Computed values

crystal; symmetry; case; functional; remark; core-level Hf 4f binding-energy shift (relative to the perfect crystal) [eV]
monoclinic HfO2; P21/c; vacancy of Hf next to interstitial H, charge -1, atom: Hf with 6 O at 2.03 to 2.21 Å, 3.5 Å from the defect; HSE06 ΔSCF on r2SCAN geometries; "such values missed their lab check, which had only other elements; the frozen core may make Hf's shifts 10 to 20% too large"; -0.11